Task: estimate the r2SCAN + a Boltzmann size-effect model result for rocksalt yttrium monosulphide in #225 (single-crystalline, (001) top surface, in-plane current with I ⟂ [110], specularity parameter p = 0 at all surfaces) (remark: not checked against measurements; its bulk resistivity comes from a calculation that missed its lab check).
Answer: resistivity of a 5 nm wide square wire at 295 K 43.4 micro-ohm cm, resistivity of a 10 nm wide square wire at 295 K 32.9 micro-ohm cm and resistivity of a 20 nm wide square wire at 295 K 27.9 micro-ohm cm

Task: estimate the RPBE + a Boltzmann size-effect model result for LuIr3B2 in #191 (single-crystalline, (10-10) top surface, in-plane current with I ⟂ [0001], specularity parameter p = 0 at all surfaces) (remark: not checked against measurements; its bulk resistivity comes from a calculation that missed its lab check; the phonons aren't converged; the lattice has imaginary phonons at 295 K in one or more functionals).
Answer: resistivity of a 5 nm wide square wire at 295 K 180 micro-ohm cm, resistivity of a 10 nm wide square wire at 295 K 146 micro-ohm cm and resistivity of a 20 nm wide square wire at 295 K 130 micro-ohm cm